Calculated properties

DFT (PBEsol) predicts that TiSiO4 (Cmmm) has a volume of 9.2 Å³/atom.

PET-OMat-S (machine-learned potential) gives In6GaAlN8 (P3m1) (-1.5% axial strain in the [0001] direction) an energy relative to the unstrained cell of 2.121 meV/atom and a uniaxial stress, positive in tension of -3.021 GPa.

PBE+D3(BJ) predicts that Mo2S3Te (P-3m1) (ordered P3m1 structure with 5% unlike-atom pairs) has a density of 6.099 g/cm³, a mean distance to the nearest neighbour of 2.458 Å, a lattice constant a of 3.231 Å and a lattice constant c of 25.04 Å.

DFT (PBEsol) predicts that Nb5Al2C3 (R-3m) (biaxially strained by +2.25% in the (0001) plane) has a density of states within about 0.2 eV of the Fermi level of 0.358 states/eV per atom and a mean in-plane stress, positive in tension of 7.631 GPa.

revPBE gives TlNiSb2 (P-4m2) (keeping the TlAlSb2 lattice) a computed band gap of 0.00 eV.

DFT (PBEsol) gives In3AlP3As (Cm) a volume of 24.7 Å³/atom.

MACE-MPA-0 (machine-learned potential) predicts that CsRbHfF6 (P3m1) (+3% axial strain in the [11-20] direction) has an energy relative to the unstrained cell of 1.175 meV/atom and a uniaxial stress, positive in tension of 0.602 GPa.

r²SCAN+SOC predicts that Pb2SnNb3O9 (P-3m1) has a density of states within about 0.4 eV of the Fermi level of 0.402 states/eV per atom.

EAM (force field) gives CoAg (P-6m2) (-2.4% axial strain in the [11-20] direction) an energy relative to the unstrained cell of 4.009 meV/atom and a uniaxial stress, positive in tension of -3.867 GPa.

DFT (PBE) predicts that Dy2Co3Ga7Ge2 (Cmcm) has a formation energy of -0.45 eV/atom.

PET-OMat-S (machine-learned potential) gives MgZn2O3 (Cmc21) (+1.6% uniaxial strain along [010]) a volume of 12.4 Å³/atom.

DFT (PBE) gives W4Ag3 (Fmm2) (-4.5% axial strain in the [001] direction) a volume of 16.4 Å³/atom.

GFN1-xTB (tight binding) gives Mo4Se7Te (Pm) (remark: doubtful: it relaxed to a cell whose proportions differ from the given one's by over 8%) a bulk modulus of 48 GPa.

DFT-LDA gives ScAlO3 (R-3) a formation energy of -3.61 eV/atom.

HSE06@PBE gives GaBNP (R3m) (keeping the AlBNP lattice) a computed band gap of 1.79 eV.

r²SCAN+rVV10 predicts that AsF5 (I4/m) has a computed band gap of 4.36 eV.

DFT-LDA gives Pb2NbSnO6 (P4/mmm) a volume of 13.4 Å³/atom.

r2SCAN meta-GGA predicts that HfMoN2 (P-3m1) (biaxially strained by -0.8% in the (10-10) plane) (remark: doubtful: the k-mesh, or the interpolation on it, may be too coarse) has a density of states within about 0.2 eV of the Fermi level of 0.277 states/eV per atom and a mean Fermi velocity of 3.634 10⁵ m/s.

DFT (PBEsol) gives Ba2ZrTiO6 (Pmm2) (+0.8% axial strain in the [100] direction) a volume of 13.9 Å³/atom.

AM05 gives K2SrNiN6O12 (Fm-3) a magnetic moment of 0.09 μB/atom.

DFT (PBEsol) predicts that FePtB2 (I-4m2) has a density of 12.33 g/cm³, a mean distance to the nearest neighbour of 2.005 Å, a lattice constant a of 3.121 Å, a lattice constant c of 15.07 Å and a mean distance from the Pt site to its 7 nearest neighbours of 2.334 Å.

r2SCAN meta-GGA gives PtNi3Si4 (R3) a formation energy of -0.32 eV/atom.

DFT (PBE) gives SnGe2N4 (Pm) (-0.75% axial strain in the [100] direction) a volume of 13.9 Å³/atom.

DFT (PBEsol) predicts that WCrO6 (Cmm2) (under +5.4% shear between [010] and [001]) has a computed band gap of 0.86 eV.